First-principles data

We ran HISS on AuZnGa2 (Cmcm, no. 63) (in the unit cell of CuZnGa2) and found that its computed band gap is 0.00 eV.

When W3MoO12 (I4mm) (at 6 GPa) is calculated with GW (G0W0@HSE06), the computed band gap is 1.45 eV.